When chlorine substituting for oxygen in amorphous indium gallium zinc oxide (In:Ga:Zn = 1:3:2) (O site coordinated by one Ga (1.85 Å), two In (2.06, 2.12 Å) and one Zn (2.47 Å) in the pristine host, Fermi level at CBM, relative to ½Cl₂ and ½O₂) is calculated with HISS (remark: a learned potential made the glass; not checked against measurements; one site in one model; includes a lasting rearrangement of the glass), the E_f (q = -1) is 2.22 eV.